At the DFT-r2SCAN level, the (100) surface of ZrCuSi2 (P4/nmm) (3.7 Å film) shows a workfunction of 4.64 eV.
At the DFT-PBEsol level, the (100) face of BaCaLa (P4/nmm, #129) (9.8 Å thick layer) shows a workfunction of 2.62 eV.
According to DFT-PBEsol, the (11-20) face of Co$_2$Sb$_3$ (R-3c, #167) (9.6 Å thick layer) has a workfunction of 4.54 eV.
At the DFT-PBEsol level, the (110) face of ZrAg$_2$In (Fm-3m, #225) (4.7 Å thick layer) shows a workfunction of 4.14 eV.
At the DFT-HSE06 level, the (110) face of In$_3$Se$_4$ (C2/m, #12) (7.6 Å thick layer) shows a workfunction of 4.35 eV.
At the DFT-PBEsol level, the (10-10) surface of Nb2Co3Ge (P63/mmc) (12.6 Å film) shows a workfunction of 4.43 eV.
According to DFT-r2SCAN, the (010) face of Sc$_2$SbBi (Pbcm, #57) (7.2 Å thick layer) has a workfunction of 4.64 eV.
At the HSEsol level, the (10-11) face of Ag$_4$In (R-3m, #166) (5.1 Å thick layer) shows a workfunction of 4.20 eV.
According to N12, a (010) film of YbF3 (about 10 Å thick, with Br for the outermost F) (remark: doubtful: the result may owe much to the strain of another method's geometry) has a workfunction of 5.09 eV.
At the r2SCAN+rVV10 level, the (001) face of Rh$_5$NiIn$_6$ (P2/m, #10) (13.7 Å thick layer) (remark: doubtful: the k-mesh, or the interpolation on it, may be too coarse) shows a workfunction of 4.69 eV.
According to DFT-r2SCAN, the (001) face of Sc$_5$Co$_2$ (C2/c, #15) (15.8 Å thick layer) has a workfunction of 3.36 eV.
At the DFT (LDA) level, the (10-10) surface of Ca3Mg3In2Ga (P-62m) (20.6 Å film) shows a workfunction of 2.65 eV.
At the r2SCAN+rVV10 level, the (110) face of YAg$_2$Al (Fm-3m, #225) (7.1 Å thick layer) shows a workfunction of 3.82 eV.
At the HISS level, a (100) thin film of YPd$_2$Au$_8$ (~7 Å thick, indexed on the ordered crystal's axes) shows a workfunction of 4.83 eV.
According to r2SCAN+D3(BJ), the (010) face of Sc$_3$Cu (Immm, #71) (4.8 Å thick layer) has a workfunction of 3.45 eV.
According to DFT-HSE06, the (11-20) face of Sr$_4$Te$_3$ (R-3m, #166) (11.5 Å thick layer) has a workfunction of 2.52 eV.